Calculated properties

Within PBEsol, Ba2TiHfO6 in Fm-3m, No. 225 is found to have a ρ of 7.428 g/cc, a nearest-neighbor distance averaged over all atoms of 2.167 Å, an a-axis length of 8.112 Å and a mean separation ⟨d⟩ between barium and its 12 closest neighbors of 2.869 Å.

Within PBE, ordered Ga1.5Al0.5O3 in R3, No. 146 is found to have a ρ of 5.676 g/cc, a nearest-neighbor distance averaged over all atoms of 1.925 Å, an a-axis length of 4.995 Å, a lattice parameter c of 13.49 Å and a mean separation ⟨d⟩ between gallium and its 6 closest neighbors of 2.027 Å.

Within PBE, PbSi3Ge4 in P-43m is found to have a ρ of 4.955 g/cc, a nearest-neighbor distance averaged over all atoms of 2.490 Å, an a-axis length of 5.799 Å, a mean separation ⟨d⟩ between silicon and its 4 closest neighbors of 2.467 Å and a mean separation ⟨d⟩ between lead and its 4 closest neighbors of 2.655 Å.

In3Ga3As4PSb in Pm, No. 6 was studied in PBE, where its ρ equals 5.130 g/cc, its nearest-neighbor distance averaged over all atoms equals 2.542 Å, its a-axis length equals 7.382 Å, its lattice parameter b equals 4.240 Å, its lattice parameter c equals 10.40 Å and its conventional unit-cell parameter β equals 90.33 °.

Within PBEsol, Ga4P2NAs in Ima2, No. 46 is found to have a ρ of 4.907 g/cc, a nearest-neighbor distance averaged over all atoms of 2.165 Å, an a-axis length of 7.427 Å, a lattice parameter b of 7.436 Å, a lattice parameter c of 10.53 Å and a mean separation ⟨d⟩ between phosphorus and its 4 closest neighbors of 2.345 Å.

Within PBE+D3(BJ), Hf3ZrSe3STe4 in Cm, No. 8 is found to have a ρ of 7.379 g/cc, a nearest-neighbor distance averaged over all atoms of 2.701 Å, an a-axis length of 26.35 Å, a lattice parameter b of 3.778 Å, a lattice parameter c of 6.551 Å and a conventional unit-cell parameter β of 104.0 °.

Within PBEsol, Ca2TiRuO6 in P4/mmm, No. 123 is found to have a ρ of 4.749 g/cc, a nearest-neighbor distance averaged over all atoms of 2.068 Å, an a-axis length of 5.474 Å, a lattice parameter c of 3.793 Å and a mean separation ⟨d⟩ between calcium and its 12 closest neighbors of 2.719 Å.

TaNb4VN6 in Amm2, No. 38 was studied in r2SCAN, where its ρ equals 9.205 g/cc, its nearest-neighbor distance averaged over all atoms equals 2.170 Å, its a-axis length equals 5.526 Å, its lattice parameter b equals 8.820 Å, its lattice parameter c equals 5.090 Å and its mean separation ⟨d⟩ between niobium and its 6 closest neighbors equals 2.196 Å.

Within PBEsol, NaLiTaNbO6 in R3 is found to have a ρ of 5.853 g/cc, a nearest-neighbor distance averaged over all atoms of 1.969 Å, an a-axis length of 5.341 Å, a lattice parameter c of 13.77 Å, a mean separation ⟨d⟩ between lithium and its 6 closest neighbors of 2.211 Å and a mean separation ⟨d⟩ between sodium and its 6 closest neighbors of 2.408 Å.

Within PBEsol, PbZrSn2O8 in Cmm2, No. 35 is found to have a ρ of 7.156 g/cc, a nearest-neighbor distance averaged over all atoms of 2.083 Å, an a-axis length of 6.846 Å, a lattice parameter b of 6.865 Å, a lattice parameter c of 6.555 Å and a mean separation ⟨d⟩ between tin and its 6 closest neighbors of 2.079 Å.

Within PBE, L10 PdPt in P4/mmm, No. 123 is found to have a ρ of 16.26 g/cc, a nearest-neighbor distance averaged over all atoms of 2.791 Å, a mean separation ⟨d⟩ between palladium and its 12 closest neighbors of 2.792 Å and a mean separation ⟨d⟩ between platinum and its 12 closest neighbors of 2.792 Å.

Within r2SCAN, Fe3CoNi4B4 in Amm2, No. 38 is found to have a ρ of 7.913 g/cc, a nearest-neighbor distance averaged over all atoms of 2.098 Å, an a-axis length of 4.166 Å, a lattice parameter b of 7.249 Å, a lattice parameter c of 7.011 Å and a mean separation ⟨d⟩ between iron and its 15 closest neighbors of 2.479 Å.

ordered Sn0.375Ge0.375Si0.25 in Fmm2, No. 42 was studied in PBEsol, where its ρ equals 4.990 g/cc, its nearest-neighbor distance averaged over all atoms equals 2.504 Å, its a-axis length equals 8.393 Å, its lattice parameter b equals 8.416 Å, its lattice parameter c equals 11.88 Å and its mean separation ⟨d⟩ between germanium and its 4 closest neighbors equals 2.544 Å.

Hf2SnSiO8 in P-1, No. 2 was studied in PBEsol, where its ρ equals 7.821 g/cc, its nearest-neighbor distance averaged over all atoms equals 1.911 Å, its a-axis length equals 4.706 Å, its lattice parameter b equals 5.523 Å, its lattice parameter c equals 5.556 Å and its mean separation ⟨d⟩ between silicon and its 6 closest neighbors equals 1.838 Å.

TaNb2W3C5 in Cm was studied in r2SCAN, where its ρ equals 12.66 g/cc, its nearest-neighbor distance averaged over all atoms equals 2.120 Å, its a-axis length equals 5.419 Å, its lattice parameter b equals 9.405 Å, its lattice parameter c equals 5.368 Å and its conventional unit-cell parameter β equals 110.3 °.

Au2P3TeI2 in Pm, No. 6 was studied in PBE, where its ρ equals 6.311 g/cc, its nearest-neighbor distance averaged over all atoms equals 2.559 Å, its a-axis length equals 4.490 Å, its lattice parameter b equals 3.698 Å, its lattice parameter c equals 13.87 Å and its conventional unit-cell parameter β equals 97.32 °.

Within rev-vdW-DF2, NiPtO4 in P2/m, No. 10 is found to have a ρ of 8.087 g/cc, a nearest-neighbor distance averaged over all atoms of 1.926 Å, a mean separation ⟨d⟩ between nickel and its 6 closest neighbors of 1.915 Å and a mean separation ⟨d⟩ between platinum and its 6 closest neighbors of 2.022 Å.

Within PBE, In2AlAsSb2 in Cm, No. 8 is found to have a ρ of 4.982 g/cc, a nearest-neighbor distance averaged over all atoms of 2.665 Å, an a-axis length of 16.63 Å, a lattice parameter b of 4.481 Å, a lattice parameter c of 10.69 Å and a conventional unit-cell parameter β of 105.7 °.

Cr5Te3S5 in Cm, No. 8 was studied in PBEsol, where its ρ equals 5.474 g/cc, its nearest-neighbor distance averaged over all atoms equals 2.448 Å, its a-axis length equals 11.38 Å, its lattice parameter b equals 6.942 Å, its lattice parameter c equals 8.341 Å and its conventional unit-cell parameter β equals 132.3 °.

Within PBEsol, Pd4Se3O in I-42m, No. 121 is found to have a ρ of 7.656 g/cc, a nearest-neighbor distance averaged over all atoms of 2.233 Å, an a-axis length of 4.809 Å, a lattice parameter c of 12.73 Å, a mean separation ⟨d⟩ between oxygen and its 4 closest neighbors of 2.138 Å and a mean separation ⟨d⟩ between selenium and its 4 closest neighbors of 2.404 Å.

Within PBE, Si3Ge in P-4m2 is found to have a ρ of 3.061 g/cc, a nearest-neighbor distance averaged over all atoms of 2.390 Å, a mean separation ⟨d⟩ between germanium and its 4 closest neighbors of 2.420 Å and a mean separation ⟨d⟩ between silicon and its 4 closest neighbors of 2.393 Å.

ordered Zn0.5Hg0.5Te in P-4m2, No. 115 was studied in PBEsol, where its ρ equals 6.996 g/cc, its nearest-neighbor distance averaged over all atoms equals 2.681 Å, its mean separation ⟨d⟩ between mercury and its 4 closest neighbors equals 2.800 Å and its mean separation ⟨d⟩ between zinc and its 4 closest neighbors equals 2.641 Å.

Within PBEsol, Tl3VS4 in I-43m, No. 217 is found to have a ρ of 6.415 g/cc, a nearest-neighbor distance averaged over all atoms of 2.480 Å, an a-axis length of 7.430 Å and an average distance between each S atom and its closest neighbour of 2.147 Å. When it is measured, the density is 6.24 g/cm³ (cubic) and a = 7.497 Å (cubic).

SnSi7Ge7C in R3m, No. 160 was studied in LDA, where its ρ equals 4.348 g/cc, its nearest-neighbor distance averaged over all atoms equals 2.250 Å, its a-axis length equals 7.653 Å, its lattice parameter c equals 18.88 Å, its mean separation ⟨d⟩ between germanium and its 4 closest neighbors equals 2.393 Å and its mean separation ⟨d⟩ between carbon and its 4 closest neighbors equals 2.084 Å.